{"compound": "P at the Σ13 (431)[-111] symmetric tilt grain boundary in bcc Mo", "system": "one solute atom per 1.01 nm²", "method": "DFT-PBEsol", "remark": "only its sign in r2SCAN was checked against measurements", "Rice-Wang ΔW_sep per solute, most favorable free-surface site on either side of the fracture (< 0 embrittling) [eV]": -1.13}